First-principles data

crystal, symmetry, case, theory, energy relative to the unstrained structure [meV atom⁻¹], mean in-plane normal stress in the tension-positive convention [GPa]
monoclinic MoZrO5, Pm, "(010) plane strained biaxially by +1%, remaining dimensions unchanged", CHGNet 0.3.0+D3(BJ) (machine-learned potential), 2.275, 2.470